Q: What does r2SCAN give for Pd₃AgBi (No. 11)?
A: The unscreened free-electron (Drude) plasma energy is 4.75 eV, the minimum unscreened plasma energy over polarizations is 4.25 eV, the localised surface plasmon Q factor (−ε_1/ε_2) for 633 nm light is 0.38, the fraction of incident sunlight absorbed by an opaque specimen is 37 %, the visible light transmittance of a 10 nm film is 27 % and the width of the photon-energy range with hyperbolic dispersion is 0.00 eV.

Q: What does r2SCAN+rVV10 give for NaAg₄Br₆ (No. 38)?
A: The unscreened free-electron (Drude) plasma energy is 1.98 eV, the minimum unscreened plasma energy over polarizations is 0.67 eV, the lowest plasmon frequency is 1.64 eV, the photon-energy span of the clear window above the plasmon is 2.09 eV, the fraction of incident sunlight absorbed by an opaque specimen is 74 % and the visible light transmittance of a 10 nm film is 97 %.

Q: What does r2SCAN+rVV10 give for Hf₂SbTe₂ (No. 166)?
A: The unscreened free-electron (Drude) plasma energy is 3.36 eV, the minimum unscreened plasma energy over polarizations is 1.49 eV, the lowest plasmon frequency is 6.36 eV, the fraction of incident sunlight absorbed by an opaque specimen is 59 %, the visible light transmittance of a 10 nm film is 42 % and the width of the photon-energy range with hyperbolic dispersion is 0.29 eV.

Q: What does r2SCAN give for Y₂MnAl₃ (No. 194)?
A: The unscreened free-electron (Drude) plasma energy is 3.11 eV, the minimum unscreened plasma energy over polarizations is 2.82 eV, the lowest plasmon frequency is 14.43 eV, the localised surface plasmon Q factor (−ε_1/ε_2) for 633 nm light is 0.01, the fraction of incident sunlight absorbed by an opaque specimen is 43 % and the visible light transmittance of a 10 nm film is 23 %.